First-principles data

| Formula | Symmetry | Case | Functional | Remark | Result |
|---|---|---|---|---|---|
| WMo2S6 | - | freestanding sheet | LDA | - | E_vac − E_VBM 6.1 eV |
| phenacite-type germanium nitride | - | (0001) slab, 4.7 Å thin film | PBE+D3 | - | E_vac − E_VBM 6.1 eV |
| WMo3N4 | Cm | Sn_W (site 1 of 2), 1 out of 4 | r²SCAN | - | substitutional energy 4.2 eV |
| CsAg3S2 | C2/m | (100) surface, 21.9 Å film | GGA-PBEsol | - | surface energy σ 0.5 J m⁻² |
| HfWC | P3m1 | (11-20) slab, 4.6 Å thin film | GGA-PBE | doubtful: it includes the strain energy of another functional's geometry | surface energy σ 2.8 J m⁻² |
| Mo2WGeSi5 | Cm | - | GGA-PBE | - | enthalpy of formation -0.4 eV/atom |
| Ca3BN3 | P4/mmm | - | HSE06@PBE | - | theoretical minimum direct band gap 1.597 eV |
| ScIrAs | P31m | - | r²SCAN | - | density of states within about 0.4 eV of the Fermi energy 0.451 states/eV per atom |
| PtNi2 | P21/m | - | GGA-PBEsol | - | theoretical energy band gap 0.0 eV |
| MgO (magnesium oxide) | - | film with its surfaces parallel to the (001) planes, ~8 Å thick | LDA | - | a-axis length 2.943 angstrom; mean nearest-neighbour distance 2.074 angstrom; out-of-plane distance between the outermost atoms 6.292 angstrom |
| VNb2TaO8 | Cmm2 | neutral Vac_O (site 4 of 4), 24-atom supercell, referenced to the pure elements | GGA-PBEsol | - | defect formation enthalpy ΔH_f 5.9 eV |
| Pt3Au | C2/c | (001) slab, 9.1 Å thin film | PW91 | doubtful: it includes the strain energy of another functional's geometry | surface energy σ 1.1 J m⁻² |
| Li2LuBiS4 | C2/m | (010) surface, 9.6 Å film | HSE06@PBE | - | E_vac − E_VBM 5.4 eV |
| V5Si3 (pentavanadium trisilicide) | P63/mcm | W_V (8-fold site), 1 out of 20 | GGA-PBE | - | substitutional energy 0.9 eV |
| NaNbO2 | P63/mmc | (11-20) slab, 4.5 Å thin film | revPBE | - | E_vac − E_CBM 2.0 eV |
| FeOCl (iron oxychloride) | P2/c | - | rVV10 | - | a-axis length 3.410 angstrom; b lattice parameter 7.798 angstrom; lattice parameter c 4.958 angstrom |